| crystal | symmetry | functional | remark | volume per atom [A^3/atom] |
|---|---|---|---|---|
| La₄N₃ | I4/mmm, no. 139 | r2SCAN meta-GGA | - | 21.1 |
| YScN₂ | Cmmm, no. 65 | r2SCAN meta-GGA | - | 13.1 |
| Zr4C3P | Pm-3m | MS0 | - | 14.4 |
| Lu₂GaAl₂N₅ | I4̄m2, no. 119 | PET-OMAD-S+D3(BJ) (machine-learned potential) | - | 12.5 |
| MnFeIr2 | I-4m2 | DFT (PBEsol) | doubtful | 12.5 |
| Mg₃Se₂Te | Imm2, no. 44 | r2SCAN meta-GGA | - | 28.6 |
| Ti₃GaC | Cmcm, no. 63 | HSE12 | - | 13.8 |
| ordered W₀.₅Mo₀.₅Ru | Pmmm, no. 47 | HSE06 hybrid DFT | - | 14.4 |